Within r2SCAN+SOC, a (110)-oriented surface of SrMg₂Y (No. 123) (8.4 Å slab) is found to have a mean density of states in a window of roughly ±0.2 eV centred on E_F of 1.353 states/eV per atom.

Within DFT-r2SCAN, CrFe₈Ge₃ (No. 5) (dopants far apart) is found to have a mean density of states in a window of roughly ±0.4 eV centred on E_F of 0.555 states/eV per atom, an electron spin polarization in an energy window around E_F of -10.81 %, a total spin moment per cell of 38.68 Bohr magnetons and a largest on-site spin moment of 2.548 Bohr magnetons.

Within DFT-HSE06, a neutral H interstitial in MgCd5S2Te4 (P1) (24-atom cell, from the pure elements) (remark: doubtful: it includes the strain energy of another functional's geometry) is found to have a defect formation enthalpy ΔH_f of 1.88 eV.

Within DFT-PBEsol, a (112̄0)-oriented surface of PtNi₂Cu₃ (No. 156) (5.2 Å slab) is found to have a mean NN distance of 2.404 Å, a film thickness t from the outermost nuclear positions of 4.101 Å and a minimum distance between any two atoms of 2.326 Å.

The (100) surface of Mn4RhCo3 (I4/mmm) (6.1 Å film) was studied in r2SCAN+rVV10, where its magnetic moment equals 2.64 μB/atom.

Within DFT-PBEsol, Pd₈AgGa₂ (No. 12) is found to have a mean density of states in a window of roughly ±0.4 eV centred on E_F of 0.586 states/eV per atom, a polycrystalline shear modulus in the Voigt-Reuss-Hill approximation of 49.68 GPa, a Young's modulus E in the Hill approximation of 136.3 GPa, a Poisson's ratio (Voigt–Reuss–Hill average) of 0.372, a longitudinal acoustic velocity (polycrystalline average) of 4.635 km s⁻¹ and a transverse acoustic velocity v_T in polycrystalline form of 2.093 km s⁻¹.

The (101) surface of Hf4FePt (P4/mcc) (6.3 Å film) was studied in vdW-DF3-opt2, where its vacuum work function equals 4.12 eV.

Within DFT-PBEsol, a neutral Zr-on-Pt antisite in Zr2PtGa3 (P63/mmc) (36-atom cell, from the pure elements) is found to have a defect formation enthalpy ΔH_f of 2.30 eV.

The (110) surface of TiMnIrGe (F-43m) (4.2 Å film) was studied in DFT-r2SCAN (remark: doubtful), where its vacuum work function equals 4.37 eV.

Mn substituting for Zn in ZnTe (F-43m) (1 in 16) was studied in DFT-r2SCAN, where its lattice constant a equals 6.128 Å, its mean dopant–neighbour distance over the 4 closest atoms equals 2.714 Å and its relative change in volume per atom equals 0.688 %.

Pb₃SnS₂Se₂ (No. 123) was studied in DFT-PBEsol (remark: without LO-TO splitting), where its highest optical phonon frequency at Γ equals 178 cm^-1.

Within DFT (LDA), the Ag(Au) defect (next to 4 Al and 9 Au) in Au₇Al₅ (No. 12) (on 1 of 21 sublattice sites) (remark: doubtful: it includes the strain energy of another functional's geometry) is found to have an energy of substitution of 0.18 eV.

The (100) surface of HfPdCuSi2 (I-4m2) (5.6 Å film) was studied in DFT (LDA), where its mean density of states in a window of roughly ±0.2 eV centred on E_F equals 0.749 states/eV per atom.

Within PET-OMat-S (machine-learned potential), Ni₈SnAs₂ (No. 2) is found to have a volume per atom of 12.5 Å³/atom.

The Ag(Fe) defect (next to 4 B, 8 Co, 1 Fe and 2 Ni) in Fe₃Co₄NiB₄ (No. 35) (on 1 of 9 sublattice sites) was studied in DFT-r2SCAN, where its lattice constant a equals 4.186 Å, its b equals 7.220 Å, its unit-cell edge length c equals 7.106 Å, its mean dopant–neighbour distance over the 15 closest atoms equals 2.543 Å and its relative change in volume per atom equals 1.862 %.

A (110)-oriented surface of ZrPdIn₂ (No. 123) (9.1 Å slab) was studied in rev-vdW-DF2, where its vacuum work function equals 4.33 eV.

SrMg₅Y₄ (No. 123) was studied in AM05, where its mean density of states in a window of roughly ±0.4 eV centred on E_F equals 1.017 states/eV per atom.

Within DFT (LDA), a (100)-oriented surface of ordered Sr₃In₀.₅Al₀.₅ (No. 139) (8.6 Å slab) is found to have a computed band gap of 0.00 eV.

Within DFT-HSE06, a (110)-oriented surface of Hf₂CrRh (No. 123) (4.5 Å slab) is found to have a mean density of states in a window of roughly ±0.2 eV centred on E_F of 0.574 states/eV per atom, an electron spin polarization in an energy window around E_F of -32.91 % and a largest on-site spin moment of 3.587 Bohr magnetons.

The (110) surface of Ti5MnRh4 (P4/mmm) (6.3 Å film) was studied in DFT-PBEsol, where its magnetic moment equals 0.04 μB/atom.

ordered In₀.₂Al₀.₈As₀.₂Sb₀.₆P₀.₂ (No. 8) was studied in r2SCAN+D3(BJ), where its CBM effective mass equals 0.39 mₑ.

CdGeAsP (I212121) was studied in DFT-r2SCAN, where its ΔH_f equals -0.15 eV/atom.

Within DFT-HSE06, the (100) surface of Co3PtNi2 (C2/m) (11.4 Å film) is found to have a computed band gap of 0.00 eV.

Within DFT-HSE06, the (110) surface of MoNi2Zn (P4/mmm) (9.3 Å film) is found to have a mean density of states in a window of roughly ±0.2 eV centred on E_F of 0.486 states/eV per atom.